Simulation summary

rVV10 predicts that CoMn₂S₂O₄ (Cm, No. 8) (+1.6% uniaxial strain parallel to [010]) has a cell volume per atom of 13.1 Å^3/atom.

HSE06 predicts that Al₃NiCoIrZr₃ (P-6, No. 174) has a density of electronic states g(E) within roughly 0.2 eV on either side of the Fermi level of 0.319 states/eV per atom.

r²SCAN+rVV10 predicts that Sr (Im-3m) has a bulk modulus K of 11 GPa. Experimentally, Sr (Fm-3m) has a bulk modulus of 12.1 GPa.

r2SCAN predicts that NbTaB₃ (Amm2, No. 38) (+1% uniaxial strain parallel to [010]) has a maximum first-shell bond length around niobium of 2.551 Å and a mean ε_trans of -0.245 %.

MACE-MPA-0 (machine-learned potential) gives Pd₆AuCr (P4/mmm, No. 123) (remark: not the ground state) a frequency of the lowest Γ-point optical mode (negative values denote imaginary frequencies) of 84.54 cm⁻¹.

SevenNet-0 (machine-learned potential) gives Al2SnS (I-42d) (remark: without LO-TO splitting) a highest phonon wavenumber at q = 0 (without LO–TO splitting) of 305 cm⁻¹.

HSE06 gives ordered Cu₄Sn₀.₅Ge₀.₅ (P422, No. 89) (-0.5% uniaxial strain parallel to [110]) a density of electronic states g(E) within roughly 0.2 eV on either side of the Fermi level of 0.168 states/eV per atom, a strain energy Es of 0.157 meV atom⁻¹ and a uniaxial stress (+ tensile, − compressive) of -0.532 GPa.

MS2 gives NbAs₂ (C2/m, No. 12) (C2/m before relaxation) (remark: doubtful: it includes the strain energy of another functional's geometry) a formation energy of -0.62 eV per atom.

LDA gives AlTi₅ZrSb₂ (Amm2, No. 38) a density of electronic states g(E) within roughly 0.2 eV on either side of the Fermi level of 0.485 states/eV per atom.

vdW-DF-C09 gives Y₆SiC₂I₆ (C2/m, No. 12) a calculated min. direct gap of 0.512 eV.

OFR2 predicts that TlGeTe₃ (P2₁/m, No. 11) (remark: doubtful: the cell's symmetry or starting geometry may have kept it from a lower structure) has a density of electronic states g(E) within roughly 0.2 eV on either side of the Fermi level of 0.383 states/eV per atom.

r2SCAN gives Cd₃Zn₃Se₅Te (C2/m, No. 12) a calculated band gap of 0.00 eV.